With BEEF-vdW, we obtain for a C-for-Se substitution in chalcopyrite silver aluminium selenide (space group I-42d) (1 in 16) (remark: doubtful: it includes the strain energy of another functional's geometry) a substitutional energy of 4.41 eV.
With r²SCAN, we obtain for Ag3PSe4 (space group Pmn21) a K_0 of 43 GPa.
With MEAM (force field), we obtain for the (010) face of CoPt5 (space group Cmmm) (11.6 Å film) a γ_surf of 2.33 J/m2.
Calculations on an Al-for-Ga substitution in Ca4GaP (space group P4/mmm) (25% Al) with r²SCAN yield a lattice parameter a of 5.059 Å, a c of 7.052 Å, a mean distance between the dopant and its 8 nearest neighbours of 3.120 Å and a relative change in volume per atom of 1.044 %.